HfSi<sub>2</sub>C<sub>3</sub> [P3m1, No. 156] by DFT-PBEsol → hole effective mass (harmonic mean over directions) 2.228 m_0
Hf<sub>2</sub>PtS<sub>4</sub>Se<sub>2</sub> [C2/m, No. 12] by r2SCAN+D3(BJ) → hole effective mass (harmonic mean over directions) 0.519 m_0
Rb<sub>3</sub>KNa<sub>4</sub>S<sub>4</sub> [I4mm, No. 107] by DFT-PBEsol → hole effective mass (harmonic mean over directions) 1.336 m_0, G<sub>Hill</sub> 12.85 GPa, Young's modulus E in the Hill approximation 32.82 GPa, frequency of the highest optical mode at Γ in the computed cell 233.3 cm-1, E<sub>mix</sub> (ref. KNaS and RbNaS, both P4/nmm) 1.990 meV atom⁻¹, Poisson's ratio (Voigt–Reuss–Hill average) 0.277
PbCd<sub>4</sub>Se<sub>5</sub> [Imm2, No. 44] by PBEsol+D3(BJ) → hole effective mass (harmonic mean over directions) 2.925 m_0
Li<sub>4</sub>Zn<sub>4</sub>As<sub>3</sub>P [Cm, No. 8] by DFT-PBEsol → hole effective mass (harmonic mean over directions) 0.170 m_0, G<sub>Hill</sub> 39.91 GPa, Young's modulus E in the Hill approximation 99.32 GPa, frequency of the highest optical mode at Γ in the computed cell 326.0 cm-1, E<sub>mix</sub> (ref. LiZnAs and LiZnP, both P63mc) 3.123 meV atom⁻¹, Poisson's ratio (Voigt–Reuss–Hill average) 0.244
RbKSe [Pnma, No. 62] by r2SCAN+D3(BJ)-ATM → hole effective mass (harmonic mean over directions) 1.619 m_0
Al<sub>2</sub>CF<sub>2</sub> [P-3m1, No. 164] by DFT-r2SCAN (remark: doubtful) → hole effective mass (harmonic mean over directions) 0.541 m_0
NaAsSe<sub>2</sub> [R-3m, No. 166] by rMGGAC (remark: doubtful) → hole effective mass (harmonic mean over directions) 0.878 m_0
Cd<sub>2</sub>Si<sub>2</sub>PSb<sub>3</sub> [C2, No. 5] by DFT-r2SCAN → hole effective mass (harmonic mean over directions) 0.130 m_0
Zr<sub>2</sub>TiSiO<sub>8</sub> [C222, No. 21] by DFT-r2SCAN (remark: doubtful) → hole effective mass (harmonic mean over directions) 2.992 m_0
MgHgS2 [Pmc21] by r2SCAN+D3(BJ)-ATM → hole effective mass (harmonic mean over directions) 0.572 m_0
Rb<sub>2</sub>PtF<sub>4</sub>Cl<sub>2</sub> [I4/mmm, No. 139] by optB88-vdW (remark: doubtful) → hole effective mass (harmonic mean over directions) 2.177 m_0
Si2STeSe2 [Cm, no. 8] by vdW-DF2 (remark: doubtful) → hole effective mass (harmonic mean over directions) 1.897 m_0
ZrSnPtS6 [P3m1] by optB88-vdW → hole effective mass (harmonic mean over directions) 1.243 m_0
RbLiCdS<sub>2</sub> [I-4m2, No. 119] by TASK → hole effective mass (harmonic mean over directions) 1.228 m_0
Cu2CoSiS4 [Pc] by HSE12s (remark: not the ground state; doubtful) → hole effective mass (harmonic mean over directions) 0.730 m_0